Simulation summary

The (11-20) face of Ba4Zn2In intermetallic (R-3m) (slab thickness = 8.6 Å) was studied in HISS, where its work function Φ equals 2.51 eV. The (100) face of Sc2Cr2CSi2 (C2/m) (slab thickness = 12.7 Å) was studied in DFT (PBEsol), where its work function Φ equals 3.66 eV. Within DFT (r2SCAN), the (010) face of Au3In2Bi intermetallic (Cmcm) (slab thickness = 11.5 Å) is found to have a work function Φ of 4.12 eV. The (100) face of tungsten titanium molybdenum carbide WTi3Mo2C6 (C2/m) (slab thickness = 4.6 Å) was studied in vdW-DF3-opt2, where its work function Φ equals 4.42 eV. Within DFT (PBEsol), the (110) face of Au5AgZn4 intermetallic (P4/mmm) (slab thickness = 4.3 Å) is found to have a work function Φ of 4.65 eV. The (100) surface of Y3ZnN (Cmcm) (7.0 Å film) was studied in DFT (PBEsol), where its work function Φ equals 2.61 eV. The (100) face of VPt7 intermetallic (I4/mmm) (slab thickness = 9.7 Å) was studied in MS1, where its work function Φ equals 5.38 eV. The (110) face of HfZrAg intermetallic (I4mm) (slab thickness = 4.5 Å) was studied in rev-vdW-DF2, where its work function Φ equals 4.01 eV.